{"formula": "PbSi2Ge3", "sg": "I-4m2, No. 119", "case": "atomic ordering with Imm2 symmetry", "xc": "PW91", "remark": "doubtful: it includes the strain energy of another functional's geometry", "energy relative to the I-4m2 ordering [meV/atom]": 0.011}
{"formula": "cobalt monosilicide", "sg": "P63/mmc, No. 194", "xc": "MACE-MPA-0 (machine-learned potential)", "total-energy difference E − E_Pmmn [meV/atom]": 482.3}
{"formula": "MoTiGeSi3", "sg": "C2, No. 5", "case": "-2.25% (001) biaxial strain", "xc": "RPBE", "mean density of states in a window of roughly ±0.2 eV centred on EF [states/eV per atom]": 0.411, "elastic strain energy [meV/atom]": 13.34, "avg. in-plane stress (+ = tension) [GPa]": -6.817}
{"formula": "AlBN2", "sg": "P3m1, No. 156", "case": "at a pressure of 8 GPa", "xc": "PBEsol", "softest optical mode frequency at q = 0 (negative if unstable) [1/cm]": 300.2, "average ε∞": 4.904}
{"formula": "Zn3Cd2MgO6", "sg": "P3m1, No. 156", "case": "(0001) in-plane biaxial strain of +2%, no out-of-plane cell relaxation", "xc": "LDA", "remark": "doubtful: the gap is so narrow that the bands may be inverted", "electron effective mass [m_0]": 0.11}
{"formula": "LaLuO3", "sg": "P3m1", "xc": "revPBE", "hole effective mass (harmonic mean over directions) [m_0]": 1.051}
{"formula": "ordered Ge0.5Si0.5O2", "sg": "C2, No. 5", "xc": "MACE-MPA-0 (machine-learned potential)", "volume per atom [Å3/atom]": 16.5}
{"formula": "Sc2La3N5", "sg": "C2/m, No. 12", "xc": "PBE", "remark": "doubtful: it includes the strain energy of another functional's geometry", "heat of formation [eV/atom]": -1.39}
{"formula": "CrAgSSe", "sg": "R3m, No. 160", "case": "fixed NaCrSSe cell", "xc": "PBE", "magnetization M [μB/atom]": 0.75}
{"formula": "ZnCd2Cl6", "sg": "C2/m, No. 12", "case": "-0.8% (010) biaxial strain", "xc": "PET-MAD-S 1.6+D3(BJ) (machine-learned potential)", "elastic strain energy [meV/atom]": 0.477, "avg. in-plane stress (+ = tension) [GPa]": -0.412}
{"formula": "rock-salt tin telluride", "sg": "Fm-3m, No. 225", "case": "+2% (110) biaxial strain", "xc": "r2SCAN", "elastic strain energy [meV/atom]": 7.038, "avg. in-plane stress (+ = tension) [GPa]": 1.714}
{"formula": "In2Ga2SbAs3", "sg": "Pm", "xc": "PBEsol", "average distance from the Sb site to its 4 nearest neighbors [Å]": 2.669}
{"formula": "ordered Sn0.25Si0.25Ge0.5", "sg": "P3m1, No. 156", "xc": "PBE", "volume per atom [Å3/atom]": 26.1}
{"formula": "tetradymite-type Sb2SeTe2", "xc": "PET-OMAD-S (machine-learned potential)", "remark": "doubtful: it includes the strain energy of another functional's geometry", "heat of formation [eV/atom]": -0.19}
{"formula": "cesium titanium trichloride", "sg": "P63/mmc, No. 194", "case": "(0001) in-plane biaxial strain of -1.5%, no out-of-plane cell relaxation", "xc": "PBE", "calculated bandgap [eV]": 0.00}
{"formula": "tetragonal YLiO2", "sg": "I41/amd, No. 141", "xc": "PBEsol", "elastic constant C11 [GPa]": 236.5, "elastic constant C12 [GPa]": 126.0, "elastic constant C13 [GPa]": 79.23, "elastic constant C33 [GPa]": 87.04}
{"formula": "SnSi3CGe3", "sg": "Cm, No. 8", "case": "+3% (001) biaxial strain", "xc": "LAK", "calculated min. direct gap [eV]": 0.374}
{"formula": "WTaC", "sg": "P3m1, No. 156", "xc": "PBEsol", "volume per atom [Å3/atom]": 12.9}
{"formula": "GeSb2S4", "case": "two-dimensional (2D) nanosheet", "xc": "HSE06", "remark": "doubtful: the step to a band edge, which was taken from another method's bands, may not hold here", "calculated bandgap [eV]": 0.52}
{"formula": "Ti2AuYO6", "sg": "Pmn21, No. 31", "xc": "r2SCAN", "mass density [g/cc]": 6.647, "mean distance to the closest neighbouring atom [Å]": 1.950, "cell length a [Å]": 7.355, "unit-cell edge length b [Å]": 5.985, "cell length c [Å]": 5.421, "average distance from the Au site to its 3 nearest neighbors [Å]": 2.254}
{"formula": "Pt2Co3", "sg": "C2/m, No. 12", "case": "fixed Co3Ni2 cell", "xc": "LDA (VWN)", "magnetization M [μB/atom]": 0.77}
{"formula": "ordered BaS0.5Te0.5", "sg": "R-3m, No. 166", "xc": "PBEsol", "volume per atom [Å3/atom]": 36.6}
{"formula": "NbMnO4", "sg": "Cmmm, No. 65", "case": "at a pressure of 4 GPa", "xc": "PBEsol", "largest single-site spin moment (m_max) [Bohr magnetons]": 3.321}
{"formula": "InYN2", "sg": "P4/mmm, No. 123", "case": "+1% (001) biaxial strain", "xc": "PBE", "density of states at the Fermi level [states/eV per atom]": 0.034, "elastic strain energy [meV/atom]": 2.282, "avg. in-plane stress (+ = tension) [GPa]": 2.727}